La2CuSbS5 (space group Ima2, #46), valence-band holes / r2SCAN + spin-orbit coupling / thermoelectric power (TEP) at 900 K with doping of 1e+18 per cubic centimetre 796 μV/K / thermoelectric power (TEP) at 900 K with doping of 1e+19 per cubic centimetre 599 μV/K / thermoelectric power (TEP) at 900 K with doping of 1e+20 per cubic centimetre 400 μV/K / thermoelectric power (TEP) at 900 K with doping of 1e+21 per cubic centimetre 201 μV/K
Ti3SiN4 (space group Pm-3m, #221) / DFT (r2SCAN) (remark: has imaginary modes; without LO-TO splitting) / highest Γ-point phonon frequency 569 cm-1